Calculated properties

formula	space group	system	functional	ΔEf [eV]
Ba3VO5	I4/mcm	neutral Ba interstitial, 36-atom cell, from the pure elements	r2SCAN	4.35